crystal	space group	case	theory	remark	result
ilmenite NbLiO₃	-	germanium at the lithium position (Ge_Li), substituted fraction x = 1/8	DFT-PBEsol	doubtful: the moment doesn't fit the electron count, so bands are partly filled on this k-mesh	cell spin magnetic moment 0.852 Bohr magnetons; highest spin magnetic moment among all atomic sites 0.059 Bohr magnetons
ZnHg₂STe₂	Cm	selenium at the tellurium position (Se_Te) (site 2 of 4), substituted fraction x = 1/12	SevenNet-0 (machine-learned potential)	-	energy of substitution -0.25 eV
Hg₂CdS₃	Cc	-	DFT-r2SCAN	-	formation enthalpy -0.39 eV/atom
Pb₃MgSe₂Te₂	R3m	neutral lead-on-tellurium antisite (Pb_Te) (next to 6 Pb), pure-element reservoirs, 32-atom supercell	DFT-r2SCAN	-	formation energy E_f 2.51 eV
FeTlS₂	C2/m	neutral thallium self-interstitial (Tlᵢ), supercell size: 32 atoms	DFT-r2SCAN	doubtful: the cells may be in different spin or electronic states, so their differences needn't come from the stated change	density of states N(E) averaged over approximately EF ± 0.4 eV 0.396 states/eV per atom
InLaOSe₂	Aem2	lutetium at the lanthanum position (Lu_La), substituted fraction x = 1/8	DFT-PBEsol	-	energy of substitution 0.57 eV
VZnInF₆	P312	-	PBEsol+U	-	highest spin magnetic moment among all atomic sites 1.933 Bohr magnetons
In4AsSb3	Pmm2	neutral H interstitial, 32-atom cell, from the pure elements	SevenNet-0 (machine-learned potential)	-	formation energy E_f 0.56 eV
AgRb₂PS₄	P-1	-	DFT-r2SCAN	-	V/N 27.7 Å3/atom
Mn5Si3	P63/mcm	Sn substituting for Si, 1 in 12	DFT-PBEsol	doubtful	density of states N(E) averaged over approximately EF ± 0.4 eV 1.063 states/eV per atom; spin polarisation of the electronic states near the Fermi level 3.06 %; cell spin magnetic moment 5.463 Bohr magnetons; highest spin magnetic moment among all atomic sites 2.708 Bohr magnetons
PdCa₃Ba	I4mm	nickel at the palladium position (Ni_Pd), substituted fraction x = 1/5	DFT-r2SCAN	-	cell parameter a 5.786 Å; c-axis length 11.83 Å; average bond length at the dopant site (6 nearest neighbors) 2.847 Å; relative change in mean atomic volume -0.732 %
TaZrSi	P4/nmm	neutral boron interstitial defect (Bᵢ), supercell size: 24 atoms	rev-vdW-DF2	-	density of states N(E) averaged over approximately EF ± 0.4 eV 0.433 states/eV per atom
Sn₂Ir₂Ca	P4/nmm	(110) face, film thickness 6.5 Å	DFT-r2SCAN	-	calculated Eg 0.00 eV
K3V5O14	P31m	Ti substituting for V (4-fold site), 1 in 10	DFT-HSE06	doubtful: the k-mesh, or the interpolation on it, may be too coarse	calculated E_LUMO − E_HOMO 0.520 eV
1T-ZrTe₂	-	lithium at the zirconium position (Li_Zr), substituted fraction x = 1/9	rVV10	-	density of states N(E) averaged over approximately EF ± 0.4 eV 0.380 states/eV per atom
Sc2Mn2Ga2C	C2/m	(100) surface, 13.0 Å film	DFT-HSE06	-	density of states N(E) averaged over approximately EF ± 0.2 eV 0.352 states/eV per atom; spin polarisation of the electronic states near the Fermi level 24.14 %; highest spin magnetic moment among all atomic sites 3.902 Bohr magnetons
chalcopyrite CuGaSe2	I-42d	Tl substituting for Ga, 1 in 8	DFT-PBEsol	-	energy of substitution 1.19 eV
Sn₂Ni₃CuSb	Cm	neutral nickel-on-tin antisite (Ni_Sn) (6-fold site), pure-element reservoirs, 35-atom supercell	vdW-DF2	doubtful: it includes the strain energy of another functional's geometry	formation energy E_f -0.08 eV
Ba2Ir3O9	I23	Ru substituting for Ir, 1 in 6	DFT-PBEsol	-	density of states N(E) averaged over approximately EF ± 0.4 eV 0.547 states/eV per atom
Fe2Co2Al7	C2/m	(100) surface, 8.9 Å film	DFT-PBEsol	-	E_surf 2.46 J/m2
Ir2NiO6	P42/mnm	(001) surface, 18.5 Å film	HSE12s	doubtful: it includes the strain energy of another functional's geometry	E_surf 1.54 J/m2
AgPt₉Y₂	P4/mmm	-	BEEF-vdW	-	density of states N(E) averaged over approximately EF ± 0.4 eV 0.809 states/eV per atom
ZnCd₃S₃Te	P3m1	(11-20) face, film thickness 4.1 Å	HISS	-	conduction band minimum below the vacuum level 3.11 eV
ZnMg₅	R32	(10-10) face, film thickness 9.2 Å	HISS	doubtful: it includes the strain energy of another functional's geometry	E_surf 0.76 J/m2
Ca3PtGa3Sn2	P31m	Bi substituting for Sn, 1 in 6	r2SCAN+D3(BJ)-ATM	-	density of states N(E) averaged over approximately EF ± 0.4 eV 0.287 states/eV per atom
ReMoS₄	Pm	2D slab, 2 monolayers	optPBE-vdW	-	calculated Eg 0.23 eV
Au3Sn2	Fdd2	(010) surface, 10.4 Å film	TM	doubtful: it includes the strain energy of another functional's geometry	E_surf 0.73 J/m2
Hf₃SSe₃Te₂	P3m1	neutral sulfur monovacancy (V_S), supercell size: 36 atoms	rVV10	-	density of states N(E) averaged over approximately EF ± 0.4 eV 0.359 states/eV per atom
ZnCd₅Se₄Te₂	Cm	neutral selenium monovacancy (V_Se) (site 3 of 4), pure-element reservoirs, 36-atom supercell	PET-OMat-S (machine-learned potential)	-	formation energy E_f 2.67 eV
Ba2IrO6	Fm-3m	-	DFT-r2SCAN	-	cell parameter a 8.171 Å
In₂Sc₂Y₃N₇	Imm2	neutral yttrium monovacancy (V_Y) (site 3 of 3), pure-element reservoirs, 28-atom supercell	DFT-r2SCAN	-	formation energy E_f 9.25 eV
TiZr₂HfO₈	C2/m	nitrogen at the oxygen position (N_O) (next to 1 Hf and 2 Zr), substituted fraction x = 1/24	DD-PBE0	-	calculated largest Eg near the Fermi energy 2.712 eV; calculated E_LUMO − E_HOMO 2.712 eV; cell spin magnetic moment 1 Bohr magnetons; highest spin magnetic moment among all atomic sites 0.686 Bohr magnetons